r²SCAN+rVV10 run on a 4-atom Mn cluster on bare θ-TaN(0001), ending in Ta, unreacted with the surface (remark: this method missed its lab check; the slab's magnetism may be an artefact) finished: E_upright/heaped − E_flat = 1.66 eV
PBEsol run on Nb_2 on hydroxylated m-HfO2(-111) (2.3 terminal and 2.3 bridging OH groups per nm²), no reaction with the surface (remark: the same calculation in r2SCAN+rVV10 missed its lab check; rests on an intact structure that is metastable against reacting with the surface; the heaped form may be barely stable, or a saddle) finished: E_upright/heaped − E_flat = 2.02 eV
r²SCAN+rVV10 run on Sn_n cluster (n = 4) adsorbed on a 1T-phase SnS2 monolayer, no reaction with the surface (remark: this method missed its lab check) finished: E_upright/heaped − E_flat = 0.72 eV
RPBE run on adsorbed cobalt cluster of 5 atoms on clean RuAl(110), no reaction with the surface (remark: the same calculation in r2SCAN+rVV10 missed its lab check) finished: E_upright/heaped − E_flat = 0.59 eV
r²SCAN+rVV10 run on 4-atom Fe cluster on TiN(111) capped by 1 ML NH occupying the N sites of the following layer, no reaction with the surface (remark: this method missed its lab check; rests on an intact structure that is metastable against reacting with the surface; its magnetic state differs between methods; an idealized termination) finished: E_upright/heaped − E_flat = -0.60 eV
r²SCAN+rVV10 run on Mg_n cluster (n = 3) adsorbed on a 1T-phase PtSe2 monolayer, no reaction with the surface (remark: this method missed its lab check; rests on an intact structure that is metastable against reacting with the surface) finished: E_upright/heaped − E_flat = 0.12 eV
rev-vdW-DF2 run on 4-atom Sn cluster on clean Ge(100), p(2×2) asymmetric-dimer reconstruction, no reaction with the surface (remark: the same calculation in r2SCAN+rVV10 missed its lab check; the flat form isn't level) finished: E_upright/heaped − E_flat = 1.19 eV
rev-vdW-DF2 run on Ir_4 on clean monoclinic WO3(001), no reaction with the surface (remark: the same calculation in r2SCAN+rVV10 missed its lab check) finished: E_upright/heaped − E_flat = 0.99 eV
RPBE run on adsorbed platinum cluster of 2 atoms on clean RuO2(110), no reaction with the surface (remark: the same calculation in r2SCAN+rVV10 missed its lab check; the slab's magnetism may be an artefact; the heaped form may be barely stable, or a saddle) finished: E_upright/heaped − E_flat = 1.50 eV
HSE06+D3(BJ)//r²SCAN+rVV10 run on Ti_4 cluster supported on a MoSe2 monolayer, no reaction with the surface (remark: the same calculation in r2SCAN+rVV10 missed its lab check; rests on an intact structure that is metastable against reacting with the surface; the program warned about an electronic state) finished: E_upright/heaped − E_flat = 0.07 eV
PBEsol run on adsorbed indium cluster of 5 atoms on clean TiC(100), no reaction with the surface (remark: the same calculation in r2SCAN+rVV10 missed its lab check; a larger cell may hold a lower, longer shape) finished: E_upright/heaped − E_flat = 0.38 eV
r²SCAN+rVV10 run on Au_5 cluster supported on bare rutile TiO2(110), no reaction with the surface (remark: this method missed its lab check; depends on the slab's thickness) finished: E_upright/heaped − E_flat = 0.33 eV
r²SCAN+rVV10 run on adsorbed In3 cluster on an α-cristobalite SiO2(101) slab with areal densities of 2.4 nm⁻² for OSi(CH3)3 and 2.4 nm⁻² for OH, no reaction with the surface (remark: this method missed its lab check; may include a change of the surface itself; an atom lies within the surface; the flat form isn't level) finished: E_upright/heaped − E_flat = -0.33 eV